Calculations on ordered W0.5Mo0.5S3 (Amm2) with DFT (PBE) (remark: doubtful) yield a density of states within about 0.2 eV of the Fermi energy of 0.363 states/eV per atom.